PBE run on monoclinic SrHfTaNbO₈ in Cm, No. 8 finished: electron effective mass = 1.40 mₑ
PBEsol run on MgCdZnO3 in P3m1 finished: electron effective mass = 0.16 mₑ
r2SCAN+D4 run on rhombohedral NaBiSSe in R3m, No. 160 finished: electron effective mass = 0.23 mₑ
PBE run on Sc2AlInN4 in Pmmm finished: electron effective mass = 0.28 mₑ